Simulation summary

When Sn incorporated on the Al sublattice in ordered AlSb0.125As0.875 (space group F-43m) (ordered-alloy host, Wyckoff position 16e, coordinated by 4 As atoms (mean bond length 2.48 Å)) is calculated with DD-RSH-CAM (remark: this method missed its lab check), the trap level Et − Ev (0/+) is 1.69 eV and the trap depth Ec − Et (0/+) is 0.10 eV.
When Al on Si's site next to Si on N's site in β-Si3N4 (space group P63/m) (on the N site with 3 Si neighbours at a mean 1.73 Å, net spin 1 μB at charge +3 and 0 μB at charge +2, in a metastable form at charge +2) is calculated with DD-r2SCAN (remark: one charge is never the lowest (negative U)), the trap level Et − Ev (2+/3+) is 1.24 eV and the trap depth Ec − Et (2+/3+) is 5.71 eV.
We ran r²SCAN on a Na–S defect pair (Na_i–S_O) in α-quartz silicon dioxide (space group P3221) (lowest-energy structure taken separately for each charge) (remark: not checked against measurements) and found that its trap level Et − Ev (-/0) is 4.71 eV.
We ran r²SCAN on Al on Si's site next to Si on C's site in 4H-SiC (space group P63mc) (on the quasi-cubic site of C and the quasi-cubic site of Si, net spin 0 μB at charge +1 and 1 μB at charge 0) (remark: this method missed its lab check) and found that its trap level Et − Ev (0/+) is 0.38 eV and its trap depth Ec − Et (0/+) is 2.22 eV.